Simulation summary

Crystal	Space group	Case	Functional	Result
ordered W0.5Mo0.5AsBr	P3m1	biaxially strained by +2% in the (0001) plane	evGW0@PBEsol	theoretical minimum direct band gap 1.239 eV
ZrPt2Se6	C2/m	biaxially strained by +1.2% in the (001) plane	TM	theoretical minimum direct band gap 0.683 eV
Sr3MgFe2O9	P3m1	-	HSE06	theoretical minimum direct band gap 1.683 eV; maximum site-projected spin moment 2.755 Bohr magnetons
antifluorite potassium hexachlorostannate	-	biaxially strained by +2% in the (001) plane	GW (G₀W₀@PBEsol)	theoretical minimum direct band gap 4.933 eV